DFT (PBEsol) run on ZnLi₂GeS₄ (C2, no. 5) finished: unit-cell parameter a = 7.861 Å, cell parameter along the b axis = 10.18 Å, c-axis lattice parameter = 5.559 Å, ρ_calc = 2.958 g cm⁻³, mean nearest-neighbour distance = 2.285 Å; vs measured: ZnLi2GeS4 (α, orthorhombic): density 2.922 g/cm³ (X-ray density)
DFT (r2SCAN) run on LaCoSn6 (P4/mmm), at 1 GPa finished: unit-cell parameter a = 4.438 Å, c-axis lattice parameter = 10.52 Å, ρ_calc = 7.296 g cm⁻³, mean nearest-neighbour distance = 2.862 Å, distance from tin to the closest atom in its first coordination shell = 2.696 Å, longest Sn–neighbour distance in the first coordination sphere = 3.472 Å
DFT (r2SCAN) run on Ru2CuAl6 (C2/c), -0.5% uniaxial strain along [010] finished: unit-cell parameter a = 7.165 Å, cell parameter along the b axis = 12.29 Å, c-axis lattice parameter = 7.117 Å, ρ_calc = 4.808 g cm⁻³, mean nearest-neighbour distance = 2.507 Å, distance from ruthenium to the closest atom in its first coordination shell = 2.502 Å
DFT (r2SCAN) run on ordered Sb₃Te₀.₅Se₁.₅ (Pm, no. 6), +1.2% biaxial strain in the (100) plane finished: unit-cell parameter a = 7.184 Å, cell parameter along the b axis = 4.228 Å, c-axis lattice parameter = 10.46 Å, ρ_calc = 6.048 g cm⁻³, mean nearest-neighbour distance = 2.885 Å, distance from selenium to the closest atom in its first coordination shell = 2.801 Å